First-principles data

When Be3OsSc3Si2 [P-62m, #189] is calculated with DFT-r2SCAN, the magnetic moment per atom is 0.00 Bohr magnetons per atom.

We ran r²SCAN+U on CsI (cesium iodide) [Fm-3m, #225] and found that its magnetic moment per atom is 0.00 Bohr magnetons per atom.

When BiLaOS2 [P4/nmm, #129] is calculated with r²SCAN+rVV10, the magnetic moment per atom is 0.00 Bohr magnetons per atom.

When MnZnGd2O6 [P2_1/c, #14] is calculated with DFT-PBE, the magnetic moment per atom is 1.10 Bohr magnetons per atom.